Simulation summary

1. FeNiAs [P31m], neutral missing arsenic atom (next to 6 Fe and 3 Ni), supercell size: 27 atoms: HSE06 (remark: not the ground state) density of states within about 0.4 eV of the Fermi level 0.307 states/eV per atom, spin polarisation near the Fermi level -0.22 %, net spin moment of the cell 27.63 μB, largest spin moment on one atom 3.323 μB
2. Sn3Ge2Si7 [Cm]: PBEsol volume 23.5 Å³ per atom
3. TiTa(1 0 0) surface [Cmmm], film thickness 4.6 Å: HSE06 (remark: doubtful: it includes the strain energy of another functional's geometry) surface energy 2.26 J/m²
4. fergusonite LaNbO4 [C2/c], Fe substituting for Nb, 1 in 4: PBEsol net spin moment of the cell 3 μB, largest spin moment on one atom 2.020 μB
5. Nb$_5$WC$_2$N$_4$ [Imm2], neutral missing nitrogen atom (next to 6 Nb), supercell size: 24 atoms: r2SCAN density of states within about 0.4 eV of the Fermi level 0.272 states/eV per atom
6. Cd$_5$HgSe$_6$ [Cm], arsenic-on-selenium substitution (site 4 of 6), sublattice concentration 1/18: r²SCAN+rVV10 (remark: doubtful) net spin moment of the cell 0.498 μB, largest spin moment on one atom 0.145 μB
7. AgTeI [C2/m], (100) surface, 10.9 Å film: TM ionization energy 5.32 eV
8. Ti2Rh [I4/mmm]: vdW-DF-cx density of states within about 0.4 eV of the Fermi level 0.656 states/eV per atom
9. InGaSTe [P$\bar{3}$m1]: r²SCAN+D3(BJ) theoretical band gap 0.22 eV
10. Pb$_3$CdS$_4$(1 0 0) surface [Imm2], film thickness 10.1 Å: PBEsol electron affinity 4.32 eV
11. Mg$_4$Rh$_5$Zn(1 1 0) surface [P4/mmm], film thickness 6.5 Å: PET-OMAD-S (machine-learned potential) surface energy 1.72 J/m²
12. antiperovskite Ca$_3$SnO [Pm$\bar{3}$m], sulfur-on-tin substitution, sublattice concentration 1/7: HSE06 theoretical widest gap near the Fermi level 0.554 eV, theoretical gap between filled and empty levels 0.000 eV